Al2Ti (space group Cmmm), Ti on Al's site paired with one Al vacancy, with the a axis shorter than b | RPBE + transition-state theory with r²SCAN vibrations (remark: the same calculation in r2SCAN missed its lab check on diffusion in compounds; uses lower magnetic states in which it wasn't relaxed) | lg D of the migrating defect in the [010] direction (b axis), D in cm² s⁻¹, 300 °C -16.4